{"compound": "amorphous In-Zn oxide (In:Zn = 2:1)", "system": "O atom (bonded to 3 In and 1 Zn; 3.12 Å from the defect) at an O vacancy (charge 0; the missing O was bonded to 3 In; nearest metals In at 1.9 Å, In at 2.0 Å, In at 2.5 Å, Zn at 3.0 Å and Zn at 3.1 Å)", "method": "LAK on r²SCAN geometries", "remark": "such values missed their lab check; a learned potential made the glass", "quadrupole coupling C_Q of ¹⁷O [MHz]": 4.45}
{"compound": "amorphous multicomponent oxide with In, Ga and Zn cations in a mole ratio of 10:1:1", "system": "O atom (bonded to 3 In and 1 Zn; 3.17 Å from the defect) at an O vacancy (charge +2; the missing O was bonded to 2 In and 1 Zn; nearest metals Zn at 2.2 Å, In at 2.3 Å, In at 2.9 Å, Ga at 3.0 Å and In at 3.6 Å)", "method": "HSE06 on r²SCAN geometries", "remark": "such values missed their lab check; a learned potential made the glass", "quadrupole coupling C_Q of ¹⁷O [MHz]": -3.53}
{"compound": "amorphous multicomponent oxide with In, Ga and Zn cations in a mole ratio of 3:1:2", "system": "O atom (bonded to 3 In and 1 Ga; 3.06 Å from the defect) at an O vacancy holding one H (charge -1; as H on metal; the missing O was bonded to 1 In and 2 Zn; nearest metals Zn at 1.8 Å, Zn at 2.0 Å, In at 2.1 Å, In at 3.3 Å and Ga at 3.4 Å)", "method": "r2SCAN meta-GGA", "remark": "such values missed their lab check; a learned potential made the glass; it may ionize in a larger cell; metals trap two of the electrons, and in HSE06 such forms are almost never as stable as charge +1", "quadrupole coupling C_Q of ¹⁷O [MHz]": 2.95, "field-gradient asymmetry η": 0.50}
{"compound": "amorphous InGaO_x (In/Ga = 1/2)", "system": "O atom (bonded to 2 In and 1 Ga; 3.52 Å from the defect) at an O vacancy with one H 4.3 Å away (charge +1; as H on metal; the missing O was bonded to 1 In and 2 Ga; the metals nearest to the vacant site are Ga at 1.9 Å, In at 2.0 Å, Ga at 2.3 Å, In at 2.9 Å and Ga at 3.5 Å)", "method": "HSE06 on r²SCAN geometries", "remark": "such values missed their lab check; a learned potential made the glass", "quadrupole coupling C_Q of ¹⁷O [MHz]": 6.46}
{"compound": "amorphous multicomponent oxide with In, Ga and Zn cations in a mole ratio of 2:1:2", "system": "O atom (bonded to 2 In, 1 Ga and 1 Zn; 2.26 Å from the defect) at an O vacancy (charge +2; the missing O was bonded to 2 In, 1 Ga and 1 Zn; nearest metals Ga at 1.6 Å, Zn at 1.9 Å, In at 2.5 Å, In at 2.7 Å and In at 3.3 Å)", "method": "LAK on r²SCAN geometries", "remark": "such values missed their lab check; a learned potential made the glass; includes a lasting rearrangement of the glass; the sign means little, as η is near 1", "quadrupole coupling C_Q of ¹⁷O [MHz]": -3.39}
{"compound": "amorphous Ga-Zn oxide (Ga:Zn = 1:2)", "system": "O atom (bonded to 4 Zn; 2.90 Å from the defect) at an O vacancy holding two H (charge 0; as two H on metals; the missing O was bonded to 1 Ga and 3 Zn; nearest metals Zn at 2.0 Å, Ga at 2.2 Å, Zn at 2.3 Å, Zn at 2.3 Å and Ga at 3.3 Å)", "method": "r2SCAN meta-GGA", "remark": "such values missed their lab check; a learned potential made the glass", "quadrupole coupling C_Q of ¹⁷O [MHz]": 2.52, "field-gradient asymmetry η": 0.48}
{"compound": "amorphous Ga-Zn oxide (Ga:Zn = 1:1)", "system": "O atom (bonded to 4 Zn at 1.95 to 2.06 Å), defect-free, quenched sample 7", "method": "r2SCAN meta-GGA", "remark": "such values missed their lab check; a learned potential made the glass", "quadrupole coupling C_Q of ¹⁷O [MHz]": -1.40, "field-gradient asymmetry η": 0.84}
{"compound": "InGaZnO4 in the amorphous state", "system": "O atom (bonded to 1 In, 2 Ga and 1 Zn; 2.65 Å from the defect) at an O vacancy holding one H (charge -1; as H on metal; the missing O was bonded to 2 In and 1 Zn; nearest metals In at 1.8 Å, In at 1.9 Å, Zn at 2.2 Å, Ga at 2.8 Å and Ga at 3.0 Å)", "method": "r2SCAN meta-GGA", "remark": "such values missed their lab check; a learned potential made the glass; the structure isn't a minimum in HSE06; it may ionize in a larger cell; metals trap two of the electrons, and in HSE06 such forms are almost never as stable as charge +1", "quadrupole coupling C_Q of ¹⁷O [MHz]": -1.94, "field-gradient asymmetry η": 0.46}